* 1L-CH/1L-W0.5Mo0.5S2: r²SCAN+rVV10 binding energy per unit area 15.6 meV/Å^2, interlayer spacing 2.77 Å, interface dipole -0.0820 eV
* P-4m2 AlInAs2(100) [zincblende (110)] on R-3m RbDyS2(10-14): r²SCAN+rVV10 with HSE06 band edges (remark: 4f levels left out) valence band offset ΔEv (positive if lower in the substrate) 1.37 eV, conduction band offset ΔEc (positive if lower in the substrate) -0.372 eV
* Fm-3m TiN(100) deposited on P21/c La2SiO5(010): r²SCAN+rVV10 with HSE06 band edges (remark: this method failed a lab check: a barrier's change between two metals on one substrate) n-type Schottky barrier height 1.40 eV, p-type Schottky barrier height 4.84 eV
* Fm-3m LiF(100) on P312 SrGeTeO6(11-20): r²SCAN+rVV10 with HSE06 band edges valence band offset ΔEv (positive if lower in the substrate) -1.70 eV, conduction band offset ΔEc (positive if lower in the substrate) 4.90 eV
* C2/c Al2Ge2O7(110) on F-43m InP(110): r²SCAN+rVV10 with HSE06 band edges valence band offset ΔEv (positive if lower in the substrate) -2.93 eV, conduction band offset ΔEc (positive if lower in the substrate) 1.35 eV
* K(110) on Al-ended LiAlO2(101) (γ-LiAlO2 structure): r²SCAN+rVV10 (remark: this method failed a lab check: a work of adhesion's change between two substrates) interface separation energy 1.06 J/m², interfacial work of adhesion (bounded above by 2γ of the metal) 0.265 J/m², θc 0 degrees
* Au(111)/HfO2(001) (tetragonal zirconia structure): r²SCAN+rVV10 with HSE06 band edges n-type Schottky barrier height 2.15 eV [measured: Au on HfO2: Schottky barrier for electrons 3.7 eV (film, internal photoemission)]
* P63/mmc ZrNi3(10-10) on I4/mmm XeF2(101): r²SCAN+rVV10 smallest cross-interface atomic separation 1.92 Å, interface dipole -1.23 eV
* Pm-3m FeCo(110) on Fm-3m Th(110): r²SCAN+rVV10 work of separation per unit area 2.93 J/m², smallest cross-interface atomic separation 2.40 Å, contact potential difference Φ(film) − Φ(substrate) 1.77 eV
* Pnma Ni2Si(100) on Pnma YF3(101): r²SCAN+rVV10 (remark: this method failed a lab check: work of separation) work of separation per unit area 0.642 J/m²
* P-6m2 WN(0001) on P6/mmm YCo5(0001): r²SCAN+rVV10 work of separation per unit area 6.55 J/m², smallest cross-interface atomic separation 2.59 Å, contact potential difference Φ(film) − Φ(substrate) 0.784 eV
* Pm-3m YPd3(100) on Pnma BaH2(001), lattice match 2: r²SCAN+rVV10 smallest cross-interface atomic separation 1.73 Å, interface dipole 3.32 eV